formula	symmetry	case	theory	remark	result
elementary step SiClOH* + * → OH* + SiCl* on Si-terminated Mo5Si3(110)	-	-	harmonic transition-state theory on r2SCAN+rVV10//rev-vdW-DF2	the same calculation in rev-vdW-DF2 missed its lab check on barriers	log10 of the forward rate coefficient in s⁻¹ at 200 °C 2.5; log10 of the forward rate coefficient in s⁻¹ at 300 °C 4.3; log10 of the forward rate coefficient in s⁻¹ at 400 °C 5.5; 300 °C reverse rate constant per site at unit coverages, log10(k/s⁻¹) 6.4
intermediate in the aqueous oxidation of the Si-Si bond of Si(OH)-Si across the dimer of a nine-atom cage cut from Si(100) and capped with H (a cluster model of silicon) by HO2⁻	-	3 further explicit waters, etchant at 1 mol/L, multistep oxidation; at this point: adduct	ωB97M-V/SMD//B3LYP-D4	-	Si–Si(leaving group) Wiberg bond index 0.87; intrinsic atomic orbital (IAO) charge on the Si center 0.81 e; partial charge on the leaving silicon from intrinsic atomic orbital analysis -0.04 e
AlClF2(a) → AlClF(a) + F(a) on NiAl(110)-Al/Ni	-	-	RPBE//rev-vdW-DF2	-	barrier height from the adsorbed reactant to the transition state 0.74 eV; apparent activation barrier, referenced to the gas-phase reactant -0.42 eV
bare Ru(0001) slab	-	bis(ethylcyclopentadienyl)ruthenium adsorbed on a full inhibitor layer of chlorotrimethylsilane (bound by SiMe3Cl → SiC3H8Cl* + ½ H2; 1.9 per nm²), less one molecule per cell,, 1.57 nm² supercell	transition-state theory on r2SCAN+rVV10	not checked against measurements; the inhibitors move aside, over an unknown barrier; the reference layer relaxed to a lower form; with estimated vibrations	Arrhenius activation energy Ea,des for desorption of the intact molecule, T = 250 °C 1.94 eV; log10(A_des / s⁻¹) for molecular desorption at 250 °C 18.5; log10(k_des/s⁻¹) for molecular desorption at 150 °C -4.7; log10(k_des/s⁻¹) for molecular desorption at 250 °C -0.2; log10(k_des/s⁻¹) for molecular desorption at 350 °C 2.8
Li2BaSi	Pmmn	r2SCAN structure, axes a < c < b	r2SCAN+SOC + Boltzmann transport with a constant relaxation time	the same calculation in r2SCAN missed its lab check on Hall coefficients for a constant mean free path; its Fermi surface is small, so slight doping could change this greatly; the mean Hall coefficient's sign depends on the scattering that is assumed; so anisotropic that a polycrystal's value can lie far from the mean	ordinary Hall coefficient for B ∥ a and ωcτ ≪ 1 at 295 K (RH < 0 for electrons) -116 ×10⁻¹⁰ m³/C; low-field Hall coefficient R0 for H ∥ b at T = 295 K -127 ×10⁻¹⁰ m³/C; RH (ordinary, B → 0, B ∥ c, T = 295 K, negative if electron-like) 246 ×10⁻¹⁰ m³/C; ordinary Hall coefficient R0 in the weak-field limit at 295 K, averaged over directions (negative for electron-like carriers) 1.30 ×10⁻¹⁰ m³/C
Mg/Ti co-substituted wurtzite AlN with cation-site fractions of 16.7% Mg and 16.7% Ti	-	(0001)-oriented film at 0% biaxial strain, single Al32Mg8Ti8N48 special quasirandom structure, monodomain	r2SCAN+rVV10	-	piezoelectric tensor component e33 at fixed internal coordinates -0.55 C m⁻²; internal-strain contribution to the piezoelectric constant e33 2.45 C m⁻²; clamped-ion C33 399 GPa
NO adlayer on the Mo(110) surface	-	surface cell area 1.12 nm²	rev-vdW-DF2	-	mean energy of adsorption per adsorbed species at 14.3 nm⁻² (more negative = stronger binding, zero = unbound) -2.64 eV; mean energy of adsorption per adsorbed species at 17.8 nm⁻² (more negative = stronger binding, zero = unbound) -2.14 eV
free pair of neutral sulfur and titanium atoms	-	for the lowest-energy unrestricted determinant found	scalar-relativistic r2SCAN	-	expectation value of the total spin-squared operator S² at r = 1 Å 6.00; expectation value of the total spin-squared operator S² at r = 1.1 Å 2.18; expectation value of the total spin-squared operator S² at r = 1.2 Å 6.01; expectation value of the total spin-squared operator S² at r = 1.3 Å 2.02; expectation value of the total spin-squared operator S² at r = 1.4 Å 2.01; expectation value of the total spin-squared operator S² at r = 1.5 Å 2.01
InGaZnO4 (amorphous, low density, 5.24 g/cm³)	-	O atom (bonded to 1 In, 1 Ga and 1 Zn; 2.41 Å from the defect) at an O vacancy holding one H (charge -1; as H on metal; the missing O was bonded to 1 In and 2 Zn; nearest metals In at 1.7 Å, Zn at 1.8 Å, Zn at 1.9 Å, Zn at 2.5 Å and Zn at 3.2 Å)	DFT (r2SCAN)	not checked against measurements; a learned potential made the glass; metals trap two of the electrons, and in HSE06 such forms are almost never as stable as charge +1; without the cell's charged background, about 0.2 eV higher per unit of positive charge; with the core hole its sign may differ	initial-state O 1s core-level binding energy shift relative to the O average in the defect-free film -0.28 eV; change in the atom's initial-state O 1s binding energy on introducing the defect -0.12 eV
interstitial F in amorphous In-Ga-Zn oxide (In:Ga:Zn = 1:2:1)	-	at a site where it rests at charge -1 as a fluoride ion, with F bonded to Ga at 1.91 Å, Fermi level at the conduction band minimum, against ½F2	hybrid DFT (HSE06)	a learned potential made the glass; not checked against measurements; one site in one model	defect formation energy E^f[X^q] for q = -1 -3.18 eV
free pair of neutral hydrogen and aluminum atoms	-	lowest potential curve found, separated-atom asymptote set to zero	scalar-relativistic ωB97M-V	not checked against measurements	two-body interaction energy at 0.25 Å separation 216.5 eV; two-body interaction energy at 0.3 Å separation 149.2 eV; two-body interaction energy at 0.35 Å separation 108.5 eV; two-body interaction energy at 0.4 Å separation 82.37 eV; two-body interaction energy at 0.45 Å separation 64.52 eV; two-body interaction energy at 0.5 Å separation 51.36 eV
the gas-phase dissociative ionization e⁻ + ZrMeF2 → ZrMeF + F⁺ + 2 e⁻	-	-	ωB97M-V//ωB97X-D3(BJ)	not checked against measurements; a ground state's spin is unsure	thermochemical threshold Eth(0 K) 24.41 eV
amorphous Ga-Zn mixed oxide with a molar Ga-to-Zn ratio of 1:1	-	Ga atom (bonded to 4 O; 2.42 Å from the defect) at interstitial H (charge -1; as a hydroxyl; nearest metals Ga at 2.2 Å, Ga at 2.4 Å, Zn at 2.4 Å, Zn at 2.6 Å and Zn at 2.7 Å)	DFT (r2SCAN)	such values missed their lab check; a learned potential made the glass; metals trap two of the electrons, and in HSE06 such forms are almost never as stable as charge +1; includes a lasting rearrangement of the glass	⁷¹Ga QCC (C_Q) 18.3 MHz; quadrupole asymmetry parameter η 0.49
*CH2NH → *CHNH + *H on t-MoSi2(112) (tetragonal phase, Si-terminated)	-	-	optB88-vdW//rev-vdW-DF2	not checked against measurements	reaction energy relative to isolated adsorbed species, without coadsorbate interactions 0.33 eV
hydroxylated α-cristobalite SiO2(101) with 4.9 single silanols per nm²	-	reaction O-WF5* + AlHMe2 → O-WHF4* + AlMe2F (ligand swap with a co-reactant; following O-H* + WF6 → O-WF5* + HF; the grafted W is bonded to one O of the surface), 1.63 nm² surface cell	transition-state theory on RPBE//r2SCAN+rVV10	not checked against measurements; the products lie above the transition state	log10 r (r in s⁻¹ per free site), from the gas phase at 1 Torr and 200 °C -5.2; log10 r (r in s⁻¹ per free site), from the gas phase at 1 Torr and 300 °C -4.5; log10 r (r in s⁻¹ per free site), from the gas phase at 1 Torr and 400 °C -3.9; log10 k_ads→TS (k in s⁻¹) at 100 °C 1.0; log10 k_ads→TS (k in s⁻¹) at 200 °C 3.3; log10 k_ads→TS (k in s⁻¹) at 300 °C 4.9
reaction Zn(iPr-amd)* → Zn* + iPr-amd* on Cu(111)	-	iPr-amd: N,N'-diisopropylacetamidinate	RPBE//rev-vdW-DF2	the saddle has no imaginary mode on a rigid slab	barrier height from the adsorbed reactant to the transition state 1.33 eV